Simulation summary

Formula, Symmetry, System, Functional, Remark, Result
a-GaZnO (Ga:Zn = 1:2), -, "O atom (bonded to 1 Ga and 3 Zn; 3.41 Å from the defect) at an O vacancy (charge +2; the missing O was bonded to 1 Ga and 2 Zn; nearest metals Zn at 1.8 Å, Ga at 1.9 Å, Zn at 2.2 Å, Ga at 3.1 Å and Zn at 3.4 Å)", HSE06 on r²SCAN geometries, such values missed their lab check; a learned potential made the glass; includes a lasting rearrangement of the glass, C_Q(¹⁷O) 3.26 MHz
polar orthorhombic (Pca21) HfO2 with Al on 12.5% of the cation sites and W on 6.25% of the cation sites, -, "stress-free, one quasi-random Hf26Al4W2O64 cell, single domain, axis 1 the long one and 3 along the polarization as counted from fluorite", PBEsol, not checked against measurements, second-order elastic constant C11 232 GPa; second-order elastic constant C22 336 GPa; second-order elastic constant C33 354 GPa; second-order elastic constant C23 108 GPa; second-order elastic constant C13 56 GPa; second-order elastic constant C12 83 GPa
α-quartz SiO2, P3221, "Al on Si's site next to interstitial Na, charge +1, spin 1/2, about C1 symmetry, nucleus: Si with 4 O at 1.60 to 1.62 Å, 3.57 Å from the atom with the most spin", HSE06, "HSE06, which gave the structure, may spread the hole too far", site spin magnetisation (Voronoi-cell integration) -0.001 electrons; atomic s spin population ρs (PAW sphere) -0.001 electrons; integrated p spin density inside the atomic PAW sphere -0.002 electrons; atomic d spin population ρd (PAW sphere) 0.001 electrons
low-density a-InGaZnO4 model with ρ = 5.24 g·cm⁻³, -, "O atom (bonded to 1 Ga and 2 Zn; 3.41 Å from the defect) at interstitial H (charge +1; as a hydroxyl; nearest metals Zn at 2.4 Å, Zn at 2.4 Å, Zn at 2.7 Å, In at 2.8 Å and Ga at 2.9 Å)", r2SCAN, "not checked against measurements; a learned potential made the glass; includes a lasting rearrangement of the glass; without the cell's charged background, about 0.2 eV higher per unit of positive charge; with the core hole its sign may differ", "O 1s XPS binding energy shift (initial-state approximation) referenced to the mean of all O sites in the defect-free film -0.64 eV; O 1s binding energy shift in the initial-state approximation, relative to the same atom without the defect -0.28 eV"
(100) surface of β-ZrF4 with one ZrF4 unit added, -, "ligand transfer F* + HBr → Br* + HF, which hands Br to the added Zr atom (originally bonded to 6 F), 1.54 nm² cell", HSE06-D3(BJ)//r²SCAN+rVV10, not checked against measurements, "E_ads of the reactant prior to reaction (more negative = stronger binding) -0.51 eV; overall reaction energy, separated reactants to separated products 0.17 eV; energy of the adsorbed products relative to the separated reactants, before desorption -0.32 eV; desorption energy of the product molecule 0.49 eV"
gas-phase ion-pair formation e⁻ + AsH(NMe2) → AsH⁻ + NMe2⁺ (rearranged) + e⁻, -, -, B2GP-PLYP-D3(BJ)//ωB97X-D3(BJ), not checked against measurements, thermochemical onset at 0 K 7.14 eV
zinc-blende InP, -, "Tc_In defect, net spin 2 μB at charge +2 and 1 μB at charge +1", DD-r²SCAN, -, "mass-weighted structural difference ΔQ = (Σ mi ΔR_i²)^½ between charge states +2 and +1 1.41 amu^½ Å; largest atom displacement on changing charge state, +2/+1 0.04 Å"
InAs(110) at zero adsorbate coverage, -, "etch step *InBr2 + Br2(g) → *InBr2-Br + Br (on 1 As), where Br is shared with In (Br2 splitting its Br-Br bond; once the site has reacted with 2 Br2), 1.57 nm² cell", HSE06-D3(BJ)//r²SCAN+rVV10, not checked against measurements; a higher saddle may lie on the way; a lower path may exist; the saddle covers only a later part of the step; the saddle covers only part of the step; the saddle may be that of another motion, reverse activation barrier relative to an intermediate 1.93 eV
a-InGaO (In:Ga = 2:1), -, "In atom (bonded to 6 O; to 5 O without the defect; 2.61 Å from the defect) at interstitial H (charge -1; as a hydroxyl; nearest metals In at 2.4 Å, In at 2.5 Å, In at 2.5 Å, In at 2.6 Å and Ga at 3.0 Å)", LAK on r²SCAN geometries, "such values missed their lab check, which had only other elements; a learned potential made the glass; metals trap two of the electrons, and in HSE06 such forms are almost never as stable as charge +1; includes a lasting rearrangement of the glass", C_Q(¹¹⁵In) -215 MHz
MnCl2(10-14) surface, -, "reaction Mn(Me2amd)* + Cl* → Mn vacancy + MnCl(Me2amd)(g) (Me2amd = N,N'-dimethylacetamidinate) at a top Mn atom (originally bonded to 5 Cl), 1.58 nm² cell", r²SCAN+rVV10, not checked against measurements, E_des(etch product) 2.73 eV
amorphous In-Ga-Zn oxide (In:Ga:Zn = 3:2:1), -, "Ga atom (bonded to 5 O at 1.86 to 2.02 Å), defect-free, quenched sample 7", LAK on r²SCAN geometries, such values missed their lab check; a learned potential made the glass, ⁷¹Ga QCC (C_Q) 14.6 MHz
aqueous [Ce(C6H5O7)(OH)(H2O)4], -, "square antiprismatic, singlet, ligand bound by 1 alcohol O and 2 carboxyl O, protonated at carboxyl O; ligand, in any protonation state: citrate", ωB97M-V/SMD//B3LYP-D4 with no outer waters, -, highest occupied orbital eigenvalue εH -9.700 eV; lowest unoccupied molecular orbital (LUMO) energy (state may be diffuse) -1.282 eV; ΔG_solv (implicit solvent) -336.3 kJ mol⁻¹; μ 24.42 D
bare Mo(110), -, "C atom (bonded to H and 2 C, and to 2 Mo of the surface; one of 2 alike) of intact adsorbed (benzene)(1,3-cyclohexadiene)ruthenium, coverage 0.89 per nm²", r²SCAN+rVV10, "partly dissociated, with a bond stretched by over 18%", C-H bond distance 1.15 Å; min. C-C bond distance 1.49 Å; upper end of the C–C bond-length range 1.53 Å; smallest r(C–Mo) to a substrate atom 2.32 Å; maximum C–Mo bond distance to the substrate 2.55 Å; vertical position with respect to the top non-H surface atom prior to adsorption 2.1 Å
B4 ZnO, -, "nearest-neighbor Va_Zn–Cu_Zn pair, net spin 2 μB at charge -1 and 1 μB at charge -2, in a metastable form at charge -1", HISS + one-dimensional multiphonon theory with HSE06 coupling, "from an extrapolated curve; such values missed their lab check badly, and real capture can be far faster", hole capture cross section by direct multiphonon emission at 300 K for the defect in charge state -2 4e-15 cm²
"Mo cluster of 3 atoms on the Si(111) surface, each top Si site bearing a single CH3", -, -, r²SCAN+rVV10, "this method missed its lab check; reactions weren't searched for, so a lower one may exist", ΔE (surface-bond-breaking vs lowest-energy intact configuration) -5.19 eV
gaseous HfCl3Br, -, name: bromotrichlorohafnium, binary-encounter-Bethe (BEB) theory on G0W0 levels//ωB97X-D3(BJ), not checked against measurements, ionization rate constant Kiz for Maxwellian electrons at Te = 2 eV 3.1e-16 m³/s; ionization rate constant Kiz for Maxwellian electrons at Te = 3 eV 3.2e-15 m³/s; ionization rate constant Kiz for Maxwellian electrons at Te = 5 eV 2.4e-14 m³/s; ionization rate constant Kiz for Maxwellian electrons at Te = 10 eV 1.3e-13 m³/s